Computed values

[GGA-PBEsol] RuAl (space group No. 221), step (edge ∥ [010]) on the (100) surface (Al termination), unreconstructed, one layer high, from the vicinal (301) surface with terraces 8.9 Å wide, second lowest-energy edge termination in PBEsol at midway chemical potentials, whose least coordinated atom is Al with 8 neighbours, with 0.5 fewer Al atoms per period than the crystal and its terraces would have (remark: such dipoles came out smaller than the few measured ones): step-edge dipole p_step per unit cell along the step (positive if the work function drops) = -0.613 D
[RPBE on rescaled PBEsol geometries] Ru (space group P63/mmc), step along [0001] on the (10-10) surface, unreconstructed, terrace ending in a close pair of planes, one layer high, from the vicinal (4-1-30) surface with terraces 9.4 Å wide, lowest-energy edge termination in PBEsol, whose least coordinated atom is Ru with 7 neighbours (remark: such dipoles came out smaller than the few measured ones): step-edge dipole p_step per unit cell along the step (positive if the work function drops) = 0.218 D
[RPBE on rescaled PBEsol geometries] Mo (space group No. 229), step along the [01-1] direction, of the type produced by an offcut toward (111), on the (211)-oriented surface, non-reconstructed (433) vicinal slab, 1 ML step height, 6.3 Å terrace width (remark: such dipoles came out smaller than the few measured ones): step-edge dipole p_step per unit cell along the step (positive if the work function drops) = 0.116 D
[GGA-PBEsol] NiAl (space group No. 221), [1-10] step on the (110) surface, unreconstructed single-layer step, vicinal (2 2 -1) surface, terrace width 5.7 Å, most stable edge termination in PBEsol at mid-range chemical potentials, lowest-coordinated atom 7-fold Al, excess of 0.5 Al atoms per period relative to bulk plus terraces (remark: such dipoles came out smaller than the few measured ones): step-edge dipole p_step per unit cell along the step (positive if the work function drops) = 0.217 D